DFT results

| Formula | Symmetry | Functional | Electronic permittivity | Ionic permittivity | Refractive index | Birefringence | Reflectance below the gap | Electronic polarisability [Å³ per formula unit] |
|---|---|---|---|---|---|---|---|---|
| BiLaBa2O6 | R-3 | DFT (r2SCAN) | 4.45 | 22.0 | 2.11 | 0.034 | 0.127 | 21.8 |